Simulation summary

La3Co2 in R-3, No. 148 | PET-OMat-S (machine-learned potential) | elastic tensor component C11: 38.78 GPa | elastic tensor component C12: 45.51 GPa | elastic tensor component C13: 38.17 GPa | elastic tensor component C33: 55.38 GPa | elastic tensor component C44: 10.80 GPa
Hf2Si4CGe5 in P3m1, No. 156 | PET-OMat-S (machine-learned potential) | elastic tensor component C11: 66.77 GPa | elastic tensor component C12: 57.17 GPa | elastic tensor component C13: 68.12 GPa | elastic tensor component C33: 166.5 GPa | elastic tensor component C44: -31.39 GPa
InBN2 in P3m1, No. 156 | PET-OMat-S (machine-learned potential) (remark: doubtful: the cell is unstable against strain in DFT) | elastic tensor component C11: -87.32 GPa | elastic tensor component C12: 412.1 GPa | elastic tensor component C13: 101.5 GPa | elastic tensor component C33: 491.1 GPa | elastic tensor component C44: 43.48 GPa
La2SbF2Cl in P4mm, No. 99 | PBE (remark: doubtful: the cell is unstable against strain in DFT) | elastic tensor component C11: 92.59 GPa | elastic tensor component C12: 27.96 GPa | elastic tensor component C13: 47.90 GPa | elastic tensor component C33: 78.65 GPa | elastic tensor component C44: -8.77 GPa
GaBO3 in R-3c, on the lattice of InBO3 | PBE | elastic tensor component C11: 44.85 GPa | elastic tensor component C12: 174.8 GPa | elastic tensor component C13: -11.66 GPa | elastic tensor component C33: 121.2 GPa | elastic tensor component C44: 1.42 GPa
Au in Fm-3m, No. 225 | PBE (remark: doubtful) | elastic tensor component C11: 154.8 GPa | elastic tensor component C12: 133.1 GPa | Voigt-Reuss-Hill Poisson ratio ν_VRH: 0.437 | polycrystalline longitudinal elastic wave velocity vl: 3.008 km s⁻¹ [lab value: C11 192.44 GPa (single crystal, 296.5 K), C12 157 GPa (single crystal, 298 K, adiabatic), Poisson's ratio 0.42 (fcc), longitudinal speed of sound 3.24 km/s (approximate)]
PbZnSeTe in R3m, No. 160 | PET-MAD-S 1.6 (machine-learned potential) | elastic tensor component C11: 4.14 GPa | elastic tensor component C12: 61.45 GPa | elastic tensor component C13: -1.30 GPa | elastic tensor component C33: 14.09 GPa | elastic tensor component C44: -40.46 GPa
AgCuPtSn in F-43m, No. 216 | MACE-MPA-0 (machine-learned potential) | elastic tensor component C11: 102.7 GPa | elastic tensor component C12: 119.9 GPa | elastic tensor component C44: 32.27 GPa
LiBiGe2P4 in I-4, No. 82 | PET-OMat-S (machine-learned potential) | elastic tensor component C11: 81.02 GPa | elastic tensor component C12: 50.59 GPa | elastic tensor component C13: 32.30 GPa | elastic tensor component C33: 50.66 GPa | elastic tensor component C44: -9.04 GPa
Fe3RuPtNi in P4mm, No. 99 | SevenNet-l3i5 (machine-learned potential) (remark: not the ground state) | elastic tensor component C11: 198.2 GPa | elastic tensor component C12: 248.4 GPa | elastic tensor component C13: 199.0 GPa | elastic tensor component C33: 384.6 GPa | elastic tensor component C44: 92.52 GPa
Au4PF in P-43m, No. 215 | PBEsol (remark: doubtful: the cell is unstable against strain in DFT) | elastic tensor component C11: 67.05 GPa | elastic tensor component C12: 69.47 GPa | elastic tensor component C44: -10.83 GPa
K2Mg3Ga3 in R3m, No. 160 | PET-MAD-S 1.6 (machine-learned potential) | elastic tensor component C11: 32.25 GPa | elastic tensor component C12: 22.91 GPa | elastic tensor component C13: 25.32 GPa | elastic tensor component C33: 32.99 GPa | elastic tensor component C44: 7.56 GPa
Cu2PbTiSe4 in I-4 | PET-OMat-S+D3(BJ) (machine-learned potential) | elastic tensor component C11: 65.97 GPa | elastic tensor component C12: 52.25 GPa | elastic tensor component C13: 51.83 GPa | elastic tensor component C33: 61.99 GPa | elastic tensor component C44: -12.70 GPa
ScZnAlC2 in P-4m2, No. 115 | MACE-MPA-0 (machine-learned potential) | elastic tensor component C11: 167.7 GPa | elastic tensor component C12: 170.0 GPa | elastic tensor component C13: 67.72 GPa | elastic tensor component C33: 177.8 GPa | elastic tensor component C44: -27.08 GPa
Hf2NbTiO8 in I-42m, No. 121 | MACE-MPA-0+D3(BJ) (machine-learned potential) | elastic tensor component C11: 440.7 GPa | elastic tensor component C12: 150.5 GPa | elastic tensor component C13: 122.4 GPa | elastic tensor component C33: 370.6 GPa | elastic tensor component C44: 16.91 GPa
PbS in P6_3mc, No. 186 | LDA | elastic tensor component C11: 62.74 GPa | elastic tensor component C12: 67.62 GPa | elastic tensor component C13: 15.23 GPa | elastic tensor component C33: 126.0 GPa | elastic tensor component C44: 15.13 GPa
Cd3In in Pm-3m, No. 221 | SevenNet-0 (machine-learned potential) | elastic tensor component C11: 35.18 GPa | elastic tensor component C12: 34.98 GPa | elastic tensor component C44: -6.47 GPa
KScNb2O6 in P4/mmm, No. 123 | MACE-MPA-0 (machine-learned potential) | elastic tensor component C11: 327.7 GPa | elastic tensor component C12: 106.6 GPa | elastic tensor component C13: 94.64 GPa | elastic tensor component C33: 375.8 GPa | elastic tensor component C44: -164.3 GPa
Ga2NTe in R-3m, No. 166 | PET-OMat-S (machine-learned potential) | elastic tensor component C11: 91.90 GPa | elastic tensor component C12: 55.98 GPa | elastic tensor component C13: 48.05 GPa | elastic tensor component C33: 41.31 GPa | elastic tensor component C44: -8.85 GPa
Al in Im-3m, No. 229 | PET-MAD-S 1.6 (machine-learned potential) (remark: doubtful: the cell is unstable against strain in DFT) | elastic tensor component C11: 55.80 GPa | elastic tensor component C12: 96.65 GPa | elastic tensor component C44: 54.14 GPa
TiSi2 in Fm-3m, No. 225 | PBE (remark: doubtful: the cell is unstable against strain in DFT) | elastic tensor component C11: -0.08 GPa | elastic tensor component C12: 129.5 GPa | elastic tensor component C44: -34.96 GPa
WIrAl3 in I4mm, No. 107 | PET-OMat-S (machine-learned potential) | elastic tensor component C11: 135.7 GPa | elastic tensor component C12: 246.8 GPa | elastic tensor component C13: 142.8 GPa | elastic tensor component C33: 255.4 GPa | elastic tensor component C44: 109.8 GPa
SrHg2As2 in I4/mmm, No. 139 | PET-OMat-S (machine-learned potential) | elastic tensor component C11: 43.01 GPa | elastic tensor component C12: 31.26 GPa | elastic tensor component C13: 25.93 GPa | elastic tensor component C33: 44.72 GPa | elastic tensor component C44: -3.95 GPa
ZnFeO2 in P4/mmm, No. 123 | PET-OMat-S (machine-learned potential) | elastic tensor component C11: 284.6 GPa | elastic tensor component C12: 192.1 GPa | elastic tensor component C13: 25.58 GPa | elastic tensor component C33: 186.7 GPa | elastic tensor component C44: -24.40 GPa
TiMo2Al in Fm-3m, No. 225 | LDA (remark: doubtful: the cell is unstable against strain in DFT) | elastic tensor component C11: 166.2 GPa | elastic tensor component C12: 211.2 GPa | elastic tensor component C44: 44.80 GPa
austenite (Fe) | CHGNet 0.3.0 (machine-learned potential) (remark: not the ground state) | elastic tensor component C11: 30.71 GPa | elastic tensor component C12: 52.16 GPa | elastic tensor component C44: 67.40 GPa [lab value: C11 154 GPa (fcc, 1428 K), C12 122 GPa (fcc, 1428 K), C44 77 GPa (fcc, 1428 K)]
K4PbCS in R3m, No. 160 | PET-OMat-S+D3(BJ) (machine-learned potential) | elastic tensor component C11: 20.70 GPa | elastic tensor component C12: 12.52 GPa | elastic tensor component C13: 4.86 GPa | elastic tensor component C33: 17.68 GPa | elastic tensor component C44: -5.82 GPa
Ti3SiGe4 in P-43m, No. 215 | PET-OMat-S (machine-learned potential) (remark: doubtful: the cell is unstable against strain in DFT) | elastic tensor component C11: 57.79 GPa | elastic tensor component C12: 62.90 GPa | elastic tensor component C44: -29.41 GPa
Ba2PbP2 in P-4m2 | PBE (remark: doubtful: the cell is unstable against strain in DFT) | elastic tensor component C11: 56.22 GPa | elastic tensor component C12: 26.54 GPa | elastic tensor component C13: 27.31 GPa | elastic tensor component C33: 45.08 GPa | elastic tensor component C44: -48.14 GPa
GdB5C in P4mm | MACE-MPA-0 (machine-learned potential) | elastic tensor component C11: 413.4 GPa | elastic tensor component C12: 88.25 GPa | elastic tensor component C13: 80.35 GPa | elastic tensor component C33: 446.6 GPa | elastic tensor component C44: -79.43 GPa
face-centered cubic Nb | PBEsol (remark: doubtful: the cell is unstable against strain in DFT) | elastic tensor component C11: -28.50 GPa | elastic tensor component C12: 276.5 GPa | elastic tensor component C44: -64.13 GPa
Ag3Au3Pb2 in R3m, No. 160 | PET-OMat-S (machine-learned potential) | elastic tensor component C11: 85.66 GPa | elastic tensor component C12: 70.62 GPa | elastic tensor component C13: 60.98 GPa | elastic tensor component C33: 94.97 GPa | elastic tensor component C44: 2.55 GPa